Calculated properties

r2SCAN run on monoclinic ordered Ta0.5Nb0.5O2 (space group C2/m), (100) facet, terminated by O over Nb finished: electron work function = 4.06 eV
r²SCAN+rVV10 run on orthorhombic Y3InO (space group Ama2), (010) facet, terminated by In over 3 Y finished: electron work function = 3.81 eV
r2SCAN run on orthorhombic ScSi (space group Pnma), (100) facet, terminated by Sc over Si finished: electron work function = 2.32 eV
r2SCAN run on tetragonal SmAg2Si2 (space group I4/mmm), (101) facet, terminated by Ag over Si finished: electron work function = 4.57 eV
r2SCAN run on Sc5S7 (space group C2/m), (010) surface, ending in Sc5S7 over Sc5S7 finished: electron work function = 3.99 eV
r2SCAN run on cubic TmBe13 (space group Fm-3c), (111) facet, terminated by a half-occupied layer of Be over 3 Be and Tm finished: electron work function = 4.36 eV
r2SCAN run on rhombohedral La2Ni3Ru (space group R-3m), (01-12) facet, terminated by a half-occupied layer of La over 2 Ni finished: electron work function = 3.00 eV
r2SCAN run on orthorhombic Cr4AlB6 (space group Cmmm), (001) facet, terminated by 4 Cr over AlB6 finished: electron work function = 4.42 eV
r2SCAN run on NiAs-type IrSn (space group P63/mmc), (10-11) surface, ending in half a plane of Ir over Sn finished: electron work function = 4.53 eV
r2SCAN run on cubic Y3Ru4Ge13 (space group Pm-3n), (210) facet, terminated by 2 Ge over 2 Ge (out of 3 Ge) and Ge finished: electron work function = 4.26 eV
r2SCAN run on L12 Ni3In, (111) facet, terminated by Ni3In over Ni3In finished: electron work function = 4.61 eV
r2SCAN run on θ-TaN (space group P-6m2), (0001) facet, terminated by a half-occupied layer of N over Ta finished: electron work function = 5.64 eV; vs experiment: TaN (phase not stated): work function = 4.3 eV (film, approximate, gate metal)
r2SCAN run on rock-salt ZrAs, (100) facet, terminated by ZrAs over ZrAs finished: electron work function = 3.75 eV
r2SCAN run on hexagonal ordered ZrSb0.25As0.25P0.5 (space group P-6m2), (10-11) facet, terminated by As over Zr and P finished: electron work function = 4.17 eV
r2SCAN run on orthorhombic Co6Ge2B (space group Amm2), (031) facet, terminated by Co over Co and Co finished: electron work function = 4.37 eV
r2SCAN run on hexagonal Rh6Sn4B (space group P63/mmc), (10-11) facet, terminated by B over Rh finished: electron work function = 4.49 eV